DFT results

With r2SCAN+rVV10, we obtain for Rh/Mo(110) (single adatom) a closest Mo separation at the energetically most favourable adsorption site of 2.43 Å, a height above the topmost atom of the clean surface at the most stable adsorption site of 1.83 Å, a q_Bader at the most stable adsorption site of -0.66 e and an adatom spin moment magnitude (Hirshfeld) at the preferred adsorption site of 0.00 μ_B.